- ordered GeS<sub>0.5</sub>Se<sub>0.5</sub> [I4<sub>1</sub>/amd]: optB88-vdW lowest optical phonon at the zone centre (negative if imaginary) -128.4 cm⁻¹